Task: estimate the r²SCAN result for Zr3Co3Zn3H2 [P-62m].
Answer: net magnetization 0.00 μB per atom

Task: estimate the GGA-PBE result for CrV$_2$N$_3$ [#166] (spin polarization neglected).
Answer: G 250 GPa and Young's modulus of elasticity 601 GPa